BaMgPt$_2$O$_6$ (No. 193) by r²SCAN => shear modulus 35 GPa, Young's modulus 93 GPa
TiRuAl$_2$Si$_2$ (No. 22) by r²SCAN => shear modulus 79 GPa, Young's modulus 203 GPa
Cs$_4$CdGa$_{12}$Sb$_6$P$_4$ (No. 148) by r²SCAN => shear modulus 36 GPa, Young's modulus 86 GPa
Ga$_2$SnSe$_3$ (No. 186) by r²SCAN+rVV10 => shear modulus 15 GPa, Young's modulus 38 GPa
Re$_3$CoIr (No. 63) by r²SCAN => shear modulus 193 GPa, Young's modulus 490 GPa
Cu$_3$Co$_4$AuO$_8$ (No. 187) by r²SCAN+U => shear modulus 75 GPa, Young's modulus 200 GPa
lithium selenoindate (No. 33) by r²SCAN+rVV10 => shear modulus 14 GPa, Young's modulus 38 GPa
InMo(BO3)2 (R-3) by r²SCAN+U => shear modulus 80 GPa, Young's modulus 210 GPa